compound, space group, method, remark, energy relative to the Cmce phase [meV atom⁻¹]
fluorite-type FeSi2, -, PBEsol+SOC, doubtful: it includes the strain energy of another functional's geometry, 184.8
CS2, "P63/mmc, No. 194", RPA@r2SCAN, -, 1563
Br, "Immm, No. 71", RPA@r2SCAN, doubtful: it includes the strain energy of another functional's geometry, 231.1
CO2, "Pbcn, No. 60", r2SCAN+rVV10, -, 5.55
CSe2, Pa-3, r2SCAN+rVV10, -, 920.5